Computed values

Task: estimate the DFT (PBE) result for Y3ScO6 (P3m1).
Answer: mean atomic volume 13.2 Å^3/atom

Task: estimate the PET-MAD-S 1.6 (machine-learned potential) result for AuHgPbSb2 (Cm).
Answer: mean atomic volume 28.0 Å^3/atom

Q: What does DFT (PBEsol) give for CdZnO2 (P3m1) ((0001) biaxial strain, ε = +1%)?
A: The mean atomic volume is 14.1 Å^3/atom.

Task: estimate the PET-OMAD-S (machine-learned potential) result for ZrNiCu (P-62m) (+1.5% uniaxial strain along [1-100]).
Answer: mean atomic volume 14.5 Å^3/atom